r2SCAN+rVV10 gives Ge2Se5 (C2, no. 5) a volume of 27 Å^3/atom.
DFT (PBEsol) predicts that Cr2Mn2Fe2Si5 (Ibam, no. 72) has a K_0 of 217 GPa.
r2SCAN+rVV10 gives La2AlSe5 (C2/m, no. 12) a net magnetization of 0.0 μ_B/atom.
DFT (r2SCAN) predicts that Mg3MnScN4 (P2/m, no. 10) has a net magnetization of 0.0 μ_B/atom.